DFT results

HSE06+D3 run on AgCN (No. 160) finished: atomic volume = 20 Å³/atom
SevenNet-0 (machine-learned potential) run on IrGaO₄ (No. 65) finished: atomic volume = 11 Å³/atom